First-principles data

1. bare Cu2O(111), surface Cu atom (bonded to O, and to C of the adsorbate; 0.5 Å below the adsorbate-free surface's top heavy atom) beside intact adsorbed hexafluoroacetylacetone (enol), coverage 0.81 per nm²: r2SCAN ΔSCF on r2SCAN+rVV10 geometries (remark: its lab check passed, but had no case like this; another termination may be more stable; the surface is metastable, as it has a lower form; includes a rearrangement of the slab; at best metastable, as a reacted form is lower; less sure for a transition metal in a compound) ΔBE(Cu 2p3/2) vs. the substrate peak 0.46 eV, initial-state term of ΔEB(Cu 2p3/2) relative to the substrate line -0.03 eV, core-hole screening contribution to the Cu 2p3/2 BE shift relative to the substrate signal 0.49 eV
2. hydroxylated (0001) surface of α-Al2O3 with a bridging OH density of 15.3 nm⁻², Cu atom (in C8H17Cu2N2; bonded to N and Cu, and to O of the surface; one of 2 alike) of the adsorbed product of the step O-H* + [Cu(iPr-amd)]2 → O-Cu2(iPr-amd)* + HiPr-amd (iPr-amd = N,N'-diisopropylacetamidinato), coverage 0.73 per nm²: PBEsol ΔSCF on r2SCAN+rVV10 geometries (remark: not checked against measurements; the product may have lower forms; less sure for a transition metal in a compound) core-level Cu 2p3/2 binding-energy shift (relative to Cu bonded to 2 N in gaseous [Cu(iPr-amd)]2) -0.93 eV